{"compound": "RbNa2Bi", "space_group": "Pmmn", "system": "(010) surface, 10.8 Å film", "method": "HISS", "calculated band gap [eV]": 0.71}
{"compound": "orthorhombic SiSn (001) surface", "space_group": "Fmmm, orthorhombic", "system": "16.4 Å film, hydrogen-capped", "method": "r²SCAN+SOC", "calculated band gap [eV]": 0.00}